zinc-blende ZnSe [#216], nearest-neighbor Cl_Se–In_Zn pair, ground-state configuration in each charge state by r2SCAN (remark: not checked against measurements) -> relaxation volume (charge 0) 11.9 Å³, slope of the formation energy with tensile biaxial strain in the (001) plane (charge 0, minimum over orientations) -79 meV/%, slope of the formation energy with tensile biaxial strain in the (001) plane (charge 0, maximum over orientations) 37 meV/%, slope of the formation energy with tensile strain under uniaxial stress along [110] (charge 0, minimum over orientations) -43 meV/%, slope of the formation energy with tensile strain under uniaxial stress along [110] (charge 0, maximum over orientations) 56 meV/%
zircon (ZrSiO4), Ru_i defect, at the energy minimum of the migration path by HSE06 (remark: a rival form or path lies close; not checked against measurements) -> relaxation volume (charge +1, Fermi level at the valence band top) 9.3 Å³, relaxation volume (charge +1, Fermi level at the conduction band bottom) 13.7 Å³
Si2N2O [Cmc21], interstitial Fe, in the lowest form on its migration path by HSE06 (remark: not checked against measurements) -> relaxation volume (charge +2, Fermi level at the valence band top) -10.5 Å³, relaxation volume (charge +2, Fermi level at the conduction band bottom) 8.0 Å³
zinc-blende InP [F-43m], N on P's site next to a vacancy of P, in its lowest form at each charge by r2SCAN -> relaxation volume (charge +3, Fermi level at the valence band top) 3.4 Å³, relaxation volume (charge +3, Fermi level at the conduction band bottom) 44.5 Å³, slope of the formation energy with tensile biaxial strain in the (001) plane (charge +3, Fermi level at the valence band top, minimum over orientations) -49 meV/%, slope of the formation energy with tensile biaxial strain in the (001) plane (charge +3, Fermi level at the valence band top, maximum over orientations) 5 meV/%, slope of the formation energy with tensile strain under uniaxial stress along [110] (charge +3, Fermi level at the valence band top, minimum over orientations) -44 meV/%, slope of the formation energy with tensile strain under uniaxial stress along [110] (charge +3, Fermi level at the valence band top, maximum over orientations) 3 meV/%
baddeleyite (ZrO2), nearest-neighbor Mg_Zr–Ta_Zr pair, ground-state configuration in each charge state by r2SCAN (remark: not checked against measurements) -> relaxation volume (charge -2, Fermi level at the valence band top) -0.7 Å³, relaxation volume (charge -2, Fermi level at the conduction band bottom) -1.0 Å³
WSi2 [#139], He_i defect, most stable position, He coordination: 4 Si by r2SCAN (remark: rough, from a coarse k-mesh) -> relaxation volume 7.3 Å³
zinc-blende GaP [#216], nearest-neighbor Se_P–V_P pair, at the energy minimum of the migration path by r2SCAN (remark: a rival form or path lies close; not checked against measurements) -> relaxation volume (charge -2, Fermi level at the valence band top) -1.1 Å³, relaxation volume (charge -2, Fermi level at the conduction band bottom) 5.0 Å³
cubic Y2O3 [#206], Ni_i defect, at the energy minimum of the migration path by r2SCAN (remark: not checked against measurements) -> relaxation volume (charge 0) 11.0 Å³
4H-SiC [#186], nearest-neighbor Be_Si–Be_Si pair, ground-state configuration in each charge state by r2SCAN (remark: not checked against measurements) -> relaxation volume (charge -1, Fermi level at the valence band top) -1.2 Å³, relaxation volume (charge -1, Fermi level at the conduction band bottom) -1.6 Å³, slope of the formation energy with tensile biaxial strain in the (001) plane (charge -1, Fermi level at the valence band top) 130 meV/%, slope of the formation energy with tensile strain under uniaxial stress along [100] (charge -1, Fermi level at the valence band top, minimum over orientations) 32 meV/%, slope of the formation energy with tensile strain under uniaxial stress along [100] (charge -1, Fermi level at the valence band top, maximum over orientations) 77 meV/%
V2AlC [#194], B hopping between interstitial positions, B surrounded by 2 C and 2 V at the rate-determining saddle point for three-dimensional diffusion by r2SCAN (remark: rough, from a coarse k-mesh) -> relaxation volume 9.5 Å³
α-quartz SiO2, nearest-neighbor F_O–Sn_Si pair, ground-state configuration in each charge state by HSE06 (remark: not checked against measurements) -> relaxation volume (charge 0) 33.6 Å³
ordered Hf0.5Zr0.5O2 [#7], nearest-neighbor F_O–Sr_Hf pair, ordered alloy, lowest-energy configuration for each charge state by DD-r2SCAN (remark: not checked against measurements) -> relaxation volume (charge -3, Fermi level at the valence band top) 16.1 Å³, relaxation volume (charge -3, Fermi level at the conduction band bottom) 9.6 Å³
Al6Re [Cmcm], interstitial C next to a vacancy of Al, vacancy on the 8f Al site by r2SCAN -> relaxation volume (224-site supercell) 0.1 Å³, distance from the defect atom to the nearest Re atom 1.94 Å, distance from the C defect atom to the center of the vacant site 1.53 Å
monoclinic HfO2, nearest-neighbor In_Hf–N_O pair, ground-state configuration in each charge state by r2SCAN (remark: not checked against measurements) -> relaxation volume (charge +4, Fermi level at the valence band top) 13.2 Å³, relaxation volume (charge +4, Fermi level at the conduction band bottom) 16.6 Å³, slope of the formation energy with tensile biaxial strain in the (001) plane (charge +4, Fermi level at the valence band top) -112 meV/%, slope of the formation energy with tensile strain under uniaxial stress along [100] (charge +4, Fermi level at the valence band top) -9 meV/%
zinc-blende GaAs [#216], nearest-neighbor Sn_Ga–V_Ga pair, ground-state configuration in each charge state by DD-r2SCAN -> relaxation volume (charge 0) -1.6 Å³, slope of the formation energy with tensile biaxial strain in the (001) plane (charge 0, minimum over orientations) -18 meV/%, slope of the formation energy with tensile biaxial strain in the (001) plane (charge 0, maximum over orientations) 32 meV/%, slope of the formation energy with tensile strain under uniaxial stress along [110] (charge 0, minimum over orientations) -32 meV/%, slope of the formation energy with tensile strain under uniaxial stress along [110] (charge 0, maximum over orientations) 27 meV/%
TiB2 [#191], N hopping between interstitial positions, at the energy maximum along the (001) in-plane migration path, N 1-fold coordinated by B by r2SCAN (remark: rough, from a coarse k-mesh) -> relaxation volume 10.2 Å³
Al3Ir [P63/mmc], rearranged defect that began as C on Ir's site by r2SCAN (remark: the lattice has imaginary phonons in one or more functionals; a host atom left its site as it relaxed; may depend on the cell's size) -> relaxation volume (192-site supercell) 5.9 Å³, distance from the defect atom to the nearest Al atom 2.01 Å, distance from the C defect atom to the center of the site where it began 1.93 Å
Ge-I, nearest-neighbor As_Ge–Sb_Ge pair, ground-state configuration in each charge state by DD-r2SCAN (remark: the pair may not be bound) -> relaxation volume (charge +2, Fermi level at the valence band top) 16.8 Å³, relaxation volume (charge +2, Fermi level at the conduction band bottom) 32.3 Å³, slope of the formation energy with tensile biaxial strain in the (001) plane (charge +2, Fermi level at the valence band top) -101 meV/%, slope of the formation energy with tensile strain under uniaxial stress along [110] (charge +2, Fermi level at the valence band top, minimum over orientations) -51 meV/%, slope of the formation energy with tensile strain under uniaxial stress along [110] (charge +2, Fermi level at the valence band top, maximum over orientations) -48 meV/%
hexagonal La2O3 [P-3m1], Hf on La's site next to Y on La's site, in its lowest form at each charge by HSE06 (remark: not checked against measurements) -> relaxation volume (charge -1, Fermi level at the valence band top) 0.2 Å³, relaxation volume (charge -1, Fermi level at the conduction band bottom) -0.6 Å³, slope of the formation energy with tensile biaxial strain in the (001) plane (charge -1, Fermi level at the valence band top) 93 meV/%, slope of the formation energy with tensile strain under uniaxial stress along [100] (charge -1, Fermi level at the valence band top, minimum over orientations) -35 meV/%, slope of the formation energy with tensile strain under uniaxial stress along [100] (charge -1, Fermi level at the valence band top, maximum over orientations) 43 meV/%
cubic diamond (C), nearest-neighbor Mg_C–H_i pair, ground-state configuration in each charge state by DD-r2SCAN -> relaxation volume (charge -1, Fermi level at the valence band top) 13.0 Å³, relaxation volume (charge -1, Fermi level at the conduction band bottom) 12.2 Å³, slope of the formation energy with tensile biaxial strain in the (001) plane (charge -1, Fermi level at the valence band top, minimum over orientations) -689 meV/%, slope of the formation energy with tensile biaxial strain in the (001) plane (charge -1, Fermi level at the valence band top, maximum over orientations) -668 meV/%, slope of the formation energy with tensile strain under uniaxial stress along [110] (charge -1, Fermi level at the valence band top, minimum over orientations) -408 meV/%, slope of the formation energy with tensile strain under uniaxial stress along [110] (charge -1, Fermi level at the valence band top, maximum over orientations) -253 meV/%
diamond cubic Si, nearest-neighbor Te_Si–Cl_i pair, ground-state configuration in each charge state by DD-r2SCAN -> relaxation volume (charge +1, Fermi level at the valence band top) 31.8 Å³, relaxation volume (charge +1, Fermi level at the conduction band bottom) 29.1 Å³, slope of the formation energy with tensile biaxial strain in the (001) plane (charge +1, Fermi level at the valence band top, minimum over orientations) -273 meV/%, slope of the formation energy with tensile biaxial strain in the (001) plane (charge +1, Fermi level at the valence band top, maximum over orientations) -228 meV/%, slope of the formation energy with tensile strain under uniaxial stress along [110] (charge +1, Fermi level at the valence band top, minimum over orientations) -228 meV/%, slope of the formation energy with tensile strain under uniaxial stress along [110] (charge +1, Fermi level at the valence band top, maximum over orientations) -27 meV/%
wurtzite AlN [#186], nearest-neighbor Sc_Al–V_Al pair, ground-state configuration in each charge state by r2SCAN (remark: not checked against measurements) -> relaxation volume (charge -2, Fermi level at the valence band top) 10.8 Å³, relaxation volume (charge -2, Fermi level at the conduction band bottom) -2.6 Å³, slope of the formation energy with tensile biaxial strain in the (001) plane (charge -2, Fermi level at the valence band top) -561 meV/%, slope of the formation energy with tensile strain under uniaxial stress along [100] (charge -2, Fermi level at the valence band top, minimum over orientations) -211 meV/%, slope of the formation energy with tensile strain under uniaxial stress along [100] (charge -2, Fermi level at the valence band top, maximum over orientations) -192 meV/%
Co [#194], C_i defect, ferromagnetic phase, C at its ground-state site, 6 Co in its first shell by RPBE (remark: rough, from a coarse k-mesh) -> relaxation volume 6.6 Å³
β-Ga2O3 [#12], nearest-neighbor Li_Ga–Sn_Ga pair, ground-state configuration in each charge state by DD-r2SCAN (remark: not checked against measurements) -> relaxation volume (charge -1, Fermi level at the valence band top) 8.2 Å³, relaxation volume (charge -1, Fermi level at the conduction band bottom) 1.0 Å³, slope of the formation energy with tensile biaxial strain in the (001) plane (charge -1, Fermi level at the valence band top) -135 meV/%, slope of the formation energy with tensile strain under uniaxial stress along [100] (charge -1, Fermi level at the valence band top) -30 meV/%
hafnon (HfSiO4), Br_i defect, at the energy minimum of the migration path by HSE06 (remark: a rival form or path lies close; not checked against measurements) -> relaxation volume (charge +1, Fermi level at the valence band top) 15.0 Å³, relaxation volume (charge +1, Fermi level at the conduction band bottom) 19.0 Å³
rutile GeO2 [P42/mnm], Al on Ge's site next to Al on Ge's site, in its lowest form at each charge by DD-r2SCAN (remark: the pair may not be bound; not checked against measurements) -> relaxation volume (charge -2, Fermi level at the valence band top) 0.9 Å³, relaxation volume (charge -2, Fermi level at the conduction band bottom) -15.8 Å³, slope of the formation energy with tensile biaxial strain in the (001) plane (charge -2, Fermi level at the valence band top) -41 meV/%, slope of the formation energy with tensile strain under uniaxial stress along [100] (charge -2, Fermi level at the valence band top) -11 meV/%
θ-Al2O3 [C2/m], N on O's site next to interstitial H, in its lowest form at each charge by r2SCAN (remark: not checked against measurements) -> relaxation volume (charge 0) 3.8 Å³, slope of the formation energy with tensile biaxial strain in the (001) plane (charge 0) -81 meV/%, slope of the formation energy with tensile strain under uniaxial stress along [100] (charge 0) -39 meV/%
wurtzite GaN [P63mc], Mg on Ga's site next to Mn on Ga's site, in its lowest form at each charge by DD-r2SCAN (remark: not checked against measurements) -> relaxation volume (charge -1, Fermi level at the valence band top) 4.7 Å³, relaxation volume (charge -1, Fermi level at the conduction band bottom) -1.4 Å³, slope of the formation energy with tensile biaxial strain in the (001) plane (charge -1, Fermi level at the valence band top) -124 meV/%, slope of the formation energy with tensile strain under uniaxial stress along [100] (charge -1, Fermi level at the valence band top, minimum over orientations) -55 meV/%, slope of the formation energy with tensile strain under uniaxial stress along [100] (charge -1, Fermi level at the valence band top, maximum over orientations) -35 meV/%
Ni2Al3 [#164], Cl_i defect, other low-energy geometry: Cl_Ni with the ejected host Ni off-lattice, Cl–Al coordination number 4, Cl offset 0.69 Å from the nearest ideal Ni site by r2SCAN (remark: rough, from a coarse k-mesh) -> relaxation volume 16.0 Å³
zinc-blende CdTe [F-43m], interstitial B, in the lowest form on its migration path by HSE06 (remark: not checked against measurements) -> relaxation volume (charge +3, Fermi level at the valence band top) 66.6 Å³, relaxation volume (charge +3, Fermi level at the conduction band bottom) 107.9 Å³
wurtzite ZnO, Rh_Zn defect, ground-state configuration in each charge state by HSE06 (remark: not checked against measurements) -> relaxation volume (charge +1, Fermi level at the valence band top) 8.3 Å³, relaxation volume (charge +1, Fermi level at the conduction band bottom) 10.9 Å³, slope of the formation energy with tensile biaxial strain in the (001) plane (charge +1, Fermi level at the valence band top) -168 meV/%, slope of the formation energy with tensile strain under uniaxial stress along [100] (charge +1, Fermi level at the valence band top) -47 meV/%
VSi2 [#180], S bound to the V vacancy, S coordinated by 6 Si and 1 V by r2SCAN (remark: rough, from a coarse k-mesh) -> relaxation volume 8.6 Å³